First-principles data

one Ga atom on suspended single-layer 1H-MoS2 with two adjacent S2 double vacancies, each an empty column (as adsorbed, periodic sheet model with 77 atoms) was studied in HSE06+rVV10 on r2SCAN+rVV10 geometries, where its energy of the highest occupied state referenced to the atom-side vacuum level equals -5.94 eV and its E_LUMO − E_vac (atom side) equals -4.76 eV.
An interstitial K atom (K_{i}) in Si-I (net charge +1 per defect, number density 1 x 10^20/cm^3, scattering by free charge carriers excluded) was studied in HSE06 (partly with r2SCAN force constants) + T-matrix and Boltzmann transport (remark: the same calculation in r2SCAN missed its lab check on dopants that give free carriers), where its lattice thermal conductivity at room temperature with defect scattering from force-constant changes only (defect mass neglected) equals 113 W/m-K.
Within r2SCAN+rVV10//rev-vdW-DF2, the reaction Ru(CH2CHCHCH2)(PhEt)* → Ru(CH2CHCHCH)(PhEt)* + H* on Ru(0001) precovered with 1.3 PhEt per nm² (1.59 nm² cell, PhEt: ethylbenzene) (remark: the same calculation in rev-vdW-DF2 missed its lab check on clean surfaces' barriers) is found to have a forward activation barrier from the adsorbed reactant of 0.22 eV, a saddle-point energy with respect to the gaseous reactant of -2.80 eV and a ΔE_a,app (covered − clean), with gas-phase reference states of 0.68 eV.
Within ωB97M-V//ωB97X-D3(BJ), the gas-phase dissociation N2F2 → NF + NF (parent molecule: difluorodiazene) (remark: not checked against measurements) is found to have a BDE at 0 K of 3.95 eV.
Within r²SCAN, an In atom (bonded to 5 O; to 6 O without the defect; 2.26 Å from the defect) at an O vacancy (charge 0; the missing O was bonded to 2 In, 1 Ga and 1 Zn; nearest metals Ga at 1.6 Å, In at 1.9 Å, Zn at 2.0 Å, In at 2.3 Å and In at 3.6 Å) in a-InGaZnO4 obtained at a quenching rate of 270 K ps⁻¹ (remark: not checked against measurements; a learned potential made the glass; with the core hole its sign may differ) is found to have an initial-state ΔBE(In 1s) vs. the In mean in the defect-free film of 0.40 eV and a change in the atom's initial-state In 1s binding energy on introducing the defect of 0.31 eV.
a single iridium adatom on the germanium (100)-(2×1) surface with one hydrogen atom bonded to every dimer atom (allowing chemical reaction with the surface) was studied in HSE06+D3(BJ)//r2SCAN+rVV10 (remark: the same calculation in r2SCAN+rVV10 missed its lab check; it reacts with the surface, and a lower structure may well be missing), where its E_bind vs. free atom (> 0 if bound) equals 4.75 eV.
Within RPBE//rev-vdW-DF2, the reaction Ru(C6H6)(chd)* → Ru(cyclo[CCHCHCHCHCH])(chd)* + H* on Ru/Si-terminated CsCl-type RuSi(110) (chd: 1,3-cyclohexadiene) (remark: the barrier may be too low, as DFT didn't follow the whole path) is found to have a saddle-point energy with respect to the gaseous reactant of 1.18 eV.
the MoOF4* + Zn* → MoOF3* + ZnF* step on the (110) surface of Mo was studied in optB88-vdW//rev-vdW-DF2 (remark: this method puts whole depositions too far uphill), where its reaction energy E_rxn, non-interacting separate adsorbates equals -0.29 eV.
Within r2SCAN on r2SCAN+rVV10 geometries, a freestanding (100)-oriented tetragonal HfO2 (P42/nmc) thin film with a thickness of 8 cation layers (indexing cell 3.6 × 3.6 × 5.2 Å, biaxial strain: +3%, adsorbates: none) (remark: not checked against measurements) is found to have a ΔE_bulk of the parent crystal at the same strain vs. the strain-free m-phase (P21/c) of 186.1 meV per cation.
P on Si's site next to interstitial H in beta-Si3N4 (P63/m) (charge -1, spin 1/2, about C1 symmetry, nucleus: Si with 4 N at 1.74 to 1.75 Å, 3.0 Å from the atom with the most spin) was studied in HSE (remark: this charge is never the stable one), where its net unpaired spin inside the atomic Voronoi polyhedron equals 0.008 electrons, its local s-channel spin population (PAW-sphere projection) equals 0.003 electrons, its integrated p spin density inside the atomic PAW sphere equals 0.003 electrons and its d contribution to the site's PAW-sphere spin magnetisation equals 0.001 electrons.
thermal ALD of Rh on Rh(111) from [RhCl(CO)2]2, then H2 (doses: 10 Pa for 2 s then 100 Pa for 10 s, with 5 s purges) was studied in a mean-field microkinetic model on optB88-vdW//rev-vdW-DF2 (worse than guessing on published processes) (remark: this model missed its lab check; the model has no sink for the precursor's carbon, so any that stays limits growth; no sign that the precursor is stable), where its T_max of the ALD window (temperature scan from 50 to 400 °C) equals 275 °C.
Within r²SCAN, a Zn atom (neighbours O at 1.91, 1.95 and 1.96 Å; nearest metal Zn at 2.84 Å; 2.03 Å from the defect) at an O vacancy (charge +1; the missing O was bonded to 1 In and 3 Zn; nearest metals Zn at 1.9 Å, Zn at 2.0 Å, Zn at 2.1 Å, In at 2.2 Å and Zn at 3.1 Å) in a-In-Zn-O (cation ratio In:Zn = 1:3) (remark: not checked against measurements; a learned potential made the glass; it may ionize in a larger cell; the isotropic part lacks core polarization; this form is never the stable one in HSE06) is found to have an A_iso(⁶⁷Zn) of 61.0 MHz, a smallest-magnitude ⁶⁷Zn A-tensor principal component of 53.6 MHz, an intermediate-magnitude ⁶⁷Zn A-tensor principal component of 57.6 MHz and a largest-magnitude ⁶⁷Zn A-tensor principal component of 71.9 MHz.